{"formula": "AlGaAsSb", "sg": "R3m, No. 160", "case": "-0.8% biaxial strain in the (0001) plane", "xc": "MACE-MPA-0 (machine-learned potential)", "remark": "without LO-TO splitting", "highest optical phonon frequency at Γ [cm⁻¹]": 314}